A substitutional As impurity at the Se site (As$_{\mathrm{Se}}$) in 2H-WSe$_{2}$ in No. 194 (biaxial ε$_{∥}$ = -0.5% on (0001), doping level 1/16) was studied in GGA-PBE, where its computed maximum bandgap in the neighbourhood of the Fermi energy equals 0.648 eV and its computed HOMO-LUMO gap equals 0.000 eV. As measured, WSe2 (P63/mmc) has a band gap of 1.2 eV (n-type).

Within DFT-LDA, a 2D sheet of hexagonal TiS$_{2}$ in No. 194 (1 layer thick) is found to have a conduction band minimum below the vacuum level of 6.24 eV.

phenacite-type Ge$_{3}$N$_{4}$ was studied in GGA-PBE (remark: doubtful: it includes the strain energy of another functional's geometry), where its formation energy from the elements equals -0.04 eV atom⁻¹. In experiments on Ge3N4 (phase not stated), the formation enthalpy is -67 kJ/mol (298 K).

Within r²SCAN, a neutral As-on-In antisite (As$_{\mathrm{In}}$) (site 1 of 3) in triclinic GaIn$_{3}$As$_{4}$ in No. 1 (32-site supercell, all Δμ = 0 relative to the elemental phases) (remark: doubtful: it includes the strain energy of another functional's geometry) is found to have a defect formation energy of 2.02 eV.

monoclinic Zn$_{2}$SiGeN$_{4}$ in No. 7 was studied in PBE+D3(BJ), where its average electron effective mass equals 0.28 m_0.

A neutral O vacancy (site 1 of 6) in HfZr3O8 in Pmm2 (24-atom cell) was studied in DFT-LDA, where its average outward displacement of the defect's nearest neighbors equals -0.055 angstrom and its largest host-atom relaxation distance equals 0.142 angstrom.

A neutral Cu vacancy (site 2 of 3) in Cu5NiSn2 in Pmm2 (32-atom cell) was studied in r2SCAN+rVV10, where its near-Fermi-level density of states (DOS, window half-width ≈ 0.4 eV) equals 0.375 states/eV per atom.

Within PBEsol+D3, AlGaP2 in P-4m2 (remark: doubtful: it includes the strain energy of another functional's geometry) is found to have an enthalpy of mixing ΔH$_{mix}$ from the F$\bar{4}$3m end members AlP and GaP of 4.309 meV per atom.

monoclinic SiGeO$_{4}$ in No. 4 was studied in GGA-PBEsol, where its V/N equals 15.6 Å³/atom.

monoclinic AgAu$_{3}$Pd$_{2}$(1 0 0) in No. 12 (slab thickness = 6.9 Å) was studied in GGA-PBEsol, where its vacuum work function equals 5.35 eV.

Within mBJ, Si substituting for Sn in chalcopyrite BeSnAs2 in I-42d (1 in 8) is found to have a computed maximum bandgap in the neighbourhood of the Fermi energy of 1.260 eV and a computed HOMO-LUMO gap of 1.260 eV.

Within MACE-MPA-0 (machine-learned potential), triclinic Fe$_{4}$Re$_{4}$Hf$_{2}$CdMg in No. 1 is found to have a formation energy from the elements of -0.02 eV atom⁻¹.

Cr substituting for Mn in Mg3MnNi2 in Fd-3m (1 in 4) was studied in GGA-PBEsol, where its a-axis length equals 11.33 angstrom, its mean dopant-site bond length (CN = 6) equals 2.411 angstrom and its ΔV/V (per-atom volumes) equals 0.057 %.

A sheet of Al2TeSe in R3m (1 layer) was studied in r2SCAN+rVV10, where its m$_{h}$* (harmonic average over directions) equals 0.233 m_0.

Within MACE-MPA-0 (machine-learned potential), cubic Ti$_{2}$SrBaO$_{6}$ in No. 225 (remark: doubtful: the cell and its end members may not have kept one structure) is found to have an enthalpy of mixing ΔH$_{mix}$ from the I4/mcm end members SrTiO$_{3}$ and BaTiO$_{3}$ of 6.663 meV per atom.

hcp Zn(0001) in No. 194 (slab thickness = 7.0 Å) was studied in revPBE (remark: doubtful: it includes the strain energy of another functional's geometry), where its surface formation energy equals 0.09 J/m^2. Experiment gives it a surface energy of 0.575 J/m² (hcp, single crystal, (0001) face, cleavage).

Within GGA-PBE, rhombohedral BiSc$_{2}$LaO$_{6}$ in No. 146 (remark: doubtful: it includes the strain energy of another functional's geometry) is found to have a formation energy from the elements of -2.91 eV atom⁻¹.

Within AM05, orthorhombic Ni$_{2}$Pt$_{4}$Si$_{3}$ in No. 38 is found to have a formation energy from the elements of -0.71 eV atom⁻¹.

fluorite CdF$_{2}$ in No. 225 was studied in PET-MAD-S 1.6 (machine-learned potential), where its formation energy from the elements equals -2.52 eV atom⁻¹. Experiment gives CdF2 (Fm-3m) a formation enthalpy of -700.4 kJ/mol (298 K, fluorine bomb calorimetry).

monoclinic NaOH in P21/m was studied in HSE06@PBE, where its computed lowest direct band-gap energy E$_{dir}$ equals 4.843 eV.

rutile HfO$_{2}$(0 0 1) in No. 136 (slab thickness = 8.0 Å) was studied in GLLB-SC, where its computed lowest direct band-gap energy E$_{dir}$ equals 6.391 eV. When bulk HfO2 (phase not stated) is measured, the smallest direct gap is 5.9 eV.

Within GGA-PBE, tetragonal NiPtCo(1 0 0) in No. 129 (slab thickness = 6.6 Å) (remark: doubtful: it includes the strain energy of another functional's geometry) is found to have a surface formation energy of 2.35 J/m^2.

tetragonal GeSi$_{5}$N$_{8}$ in No. 82 was studied in HSE, where its computed maximum bandgap in the neighbourhood of the Fermi energy equals 5.131 eV and its computed HOMO-LUMO gap equals 5.131 eV.

A substitutional Cd impurity at the Al site (Cd$_{\mathrm{Al}}$) in rock salt AlAs in No. 225 (1/16 substitution) was studied in PET-OMAD-S (machine-learned potential), where its substitution energy E$_{sub}$ equals 0.76 eV.